Simulation summary

Compound & Case & Functional & Remark & Result \\
\hline
amorphous Al2O3 with 7.2 OH per nm² & reaction O-H* + Ru(tmm)(CO)3 → O-Ru(CO)3(tmm·H)* (Ru(tmm)(CO)3 = tricarbonyl(trimethylenemethane)ruthenium) at a full inhibitor layer of aniline (bound by aniline + OH* → C6H6N* + H2O; 4.5 per nm²), less one molecule per cell,, 1.11 nm² cell, gas at 10 Pa & transition-state theory on rev-vdW-DF2//r2SCAN+rVV10 & not checked against measurements; a surface atom is drawn up, over an unknown barrier; from a constrained structure, not a true saddle; one patch of a glass that a learned potential made; the slab has a lower form; with estimated vibrations & log10 of the first-order rate constant for reaction of the adsorbed species, in s⁻¹, at 250 °C -22.6 \\
TiN(111) + 1 ML O (next-layer N sites) + 1/3 ML H (on O) & reaction O-[C5H13O2Si]* + MoCl5 → O-MoCl4* + [C5H13O2Si]Cl at a full inhibitor layer of trimethoxy(propyl)silane (bound by Si(nPr)(OMe)3 + H* → SiC5H13O2* + CH4O; 1.8 per nm²), 1.62 nm² periodic slab, gas held at 10 Pa & transition-state theory on rev-vdW-DF2//r2SCAN+rVV10 & not checked against measurements; each molecule is taken to wait as the bound ion; the adsorbed precursor is ionized, so this holds only at about one per cell; with estimated vibrations & log10 of the first-order rate constant for reaction of the adsorbed species, in s⁻¹, at 400 °C -4.3 \\
amorphous HfO2 surface with an OH density of 6.7 nm⁻² & reaction SiMe3(NHSiMe3) → SiMe3* + NHSiMe3* (SiMe3(NHSiMe3) = hexamethyldisilazane), 1.19 nm² periodic slab, gas held at 10 Pa & transition-state theory on ωB97M-V//r2SCAN+rVV10 & r2SCAN+rVV10 missed its lab check on sticking probabilities; one patch of a glass that a learned potential made; with estimated vibrations & log10 of the first-order rate constant for reaction of the adsorbed species, in s⁻¹, at 250 °C 0.4 \\
amorphous SiO2 with a methylated surface, used as a model of SiOCH, having 2.8 Si-CH3 and 1.4 OH per square nanometer & reaction WF6 → WF5* + F* (opening one of the surface's Si-O bonds), 1.45 nm² periodic slab, gas held at 10 Pa & transition-state theory on rev-vdW-DF2//r2SCAN+rVV10 & this method missed its lab check on sticking probabilities; one patch of a glass that a learned potential made; the slab may have a lower form; with estimated vibrations & log10 of the first-order rate constant for reaction of the adsorbed species, in s⁻¹, at 250 °C 1.2 \\
amorphous Si3N4 with 4.3 NH2 and 4.3 NH per nm² & reaction N-H* + MoO2Cl2 → N-MoO2Cl* + HCl at a full inhibitor layer of acetylacetone (enol) (bound by Hacac + NH2* → C5H7O2* + NH3; 3.4 per nm²), 1.16 nm² cell, gas at 10 Pa & transition-state theory on HSE06-D3(BJ)//r2SCAN+rVV10 & not checked against measurements; from a constrained structure, not a true saddle; its edge-sharing tetrahedra may be unusually reactive; one patch of a glass that a learned potential made; the slab has a lower form; with estimated vibrations & log10 of the first-order rate constant for reaction of the adsorbed species, in s⁻¹, at 400 °C -16.1 \\
clean Ru(0001) & reaction [C2H5O]* + Ru(tmm)(CO)3 → [C2H5O]Ru(tmm)(CO)2* + CO (Ru(tmm)(CO)3 = tricarbonyl(trimethylenemethane)ruthenium) at a full inhibitor layer of ethanol (bound by EtOH → C2H5O* + ½ H2; 5.7 per nm²), 1.57 nm² periodic slab, gas held at 10 Pa & transition-state theory on rev-vdW-DF2//r2SCAN+rVV10 & not checked against measurements; from a constrained structure, not a true saddle; with estimated vibrations & log10 of the first-order rate constant for reaction of the adsorbed species, in s⁻¹, at 250 °C -24.8 \\
amorphous Ta2O5 surface with an OH density of 4.7 nm⁻² & reaction O-H* + HfCpCl3 → O-HfCl3* + CpH (HfCpCl3 = trichloro(cyclopentadienyl)hafnium), 1.27 nm² periodic slab, gas held at 10 Pa & transition-state theory on rev-vdW-DF2//r2SCAN+rVV10 & this method missed its lab check on sticking probabilities; includes a surface proton's move; one patch of a glass that a learned potential made; other bonds change too; the slab has a lower form; with estimated vibrations & log10 of the first-order rate constant for reaction of the adsorbed species, in s⁻¹, at 250 °C 0.4 \\
clean Mo(110) & reaction MoO2Cl2 → MoOCl2* + O* at a full inhibitor layer of butylphosphonic acid (bound by BuPO3H2 → PC4H10O3* + ½ H2; 5.9 per nm²), 1.54 nm² periodic slab, gas held at 10 Pa & transition-state theory on rev-vdW-DF2//r2SCAN+rVV10 & not checked against measurements; a structure isn't fully relaxed; from a constrained structure, not a true saddle; its electronic state is in doubt; the adsorbed precursor is ionized, so this holds only at about one per cell; the inhibitors move aside, over an unknown barrier; with estimated vibrations & log10 of the first-order rate constant for reaction of the adsorbed species, in s⁻¹, at 400 °C -29.6 \\
dimerized Si(100)-(2×1) surface saturated with one H atom per dimer atom & reaction Si-H* + HfCp2Cl2 → Si-Hf(C5H5)Cl2* + CpH (HfCp2Cl2 = dichlorobis(cyclopentadienyl)hafnium), 1.18 nm² periodic slab, gas held at 10 Pa & transition-state theory on optB88-vdW//r2SCAN+rVV10 & r2SCAN+rVV10 missed its lab check on sticking probabilities; with estimated vibrations & log10 of the first-order rate constant for reaction of the adsorbed species, in s⁻¹, at 250 °C -7.7 \\
W native oxide, modeled as a-WO3 with 4.1 OH/nm² & reaction Hf(NMe2)4 → HfC8H24N4(H2)* (in which the surface's O-H bond parts, with what it took from the surface in brackets; Hf(NMe2)4 = tetrakis(dimethylamido)hafnium) at a full inhibitor layer of acetic acid (bound by AcOH + OH* → C2H3O2* + H2O; 3.4 per nm²), less one molecule per cell,, 1.46 nm² periodic slab, gas held at 10 Pa & transition-state theory on rev-vdW-DF2//r2SCAN+rVV10 & not checked against measurements; one patch of a glass that a learned potential made; with estimated vibrations & log10 of the first-order rate constant for reaction of the adsorbed species, in s⁻¹, at 250 °C 5.4 \\
clean Cu(111) & reaction Ru(tmm)(CO)3 → Ru(tmm)(CO)2* + CO* (Ru(tmm)(CO)3 = tricarbonyl(trimethylenemethane)ruthenium) at a full inhibitor layer of 2,2,6,6-tetramethyl-3,5-heptanedione (enol) (bound by Hthd → C11H19O2* + ½ H2; 1.3 per nm²), 1.48 nm² periodic slab, gas held at 10 Pa & transition-state theory on rev-vdW-DF2//r2SCAN+rVV10 & not checked against measurements; from a constrained structure, not a true saddle; the inhibitors move aside, over an unknown barrier; the top may be a constrained point on the way into the layer; with estimated vibrations & log10 of the first-order rate constant for reaction of the adsorbed species, in s⁻¹, at 250 °C 5.6 \\
amorphous TiO2 surface with an OH density of 4.1 nm⁻² & reaction O-H* + Ti(NMe2)4 → O-Ti(NMe2)3* + HNMe2 (Ti(NMe2)4 = tetrakis(dimethylamido)titanium) at a full inhibitor layer of butanethiol (bound by BuSH + OH* → C4H9S* + H2O; 2.7 per nm²), 1.46 nm² periodic slab, gas held at 10 Pa & transition-state theory on optB88-vdW//r2SCAN+rVV10 & not checked against measurements; a lower path may exist; a surface atom is drawn up, over an unknown barrier; from a constrained structure, not a true saddle; one patch of a glass that a learned potential made; the top may be a constrained point on the way into the layer; with estimated vibrations & log10 of the first-order rate constant for reaction of the adsorbed species, in s⁻¹, at 250 °C 3.6 \\